Formula; Space group; Method; Remark; net magnetic moment μ [μ_B/atom]
Fe3Na4F12; P1, no. 1; r²SCAN+U; -; 0.32
Cs4BSe2I3; P4/mmm, no. 123; r²SCAN; -; 0.00
V5GaAl2; Pmm2; PBE; -; 0.00
Ba2HoTaO6; I4/m; HSE06; 4f moments left out; 0.00